Simulation summary

r2SCAN predicts that orthorhombic Pt3Rh2V (Fddd, #70) has a magnetisation of 0.046 T and a spin polarisation at Fermi level of 10 %. r²SCAN+rVV10 predicts that La6IrTe5 (C2/m) has a magnetisation of 0.037 T and a spin polarisation at Fermi level of -57 %. r²SCAN+U gives monoclinic TcNiO2 (C2/m, #12) a magnetisation of 0.29 T and a spin polarisation at Fermi level of -35 %. r2SCAN gives orthorhombic PuPO (Cmcm, #63) a magnetisation of 1.11 T and a spin polarisation at Fermi level of 83 %.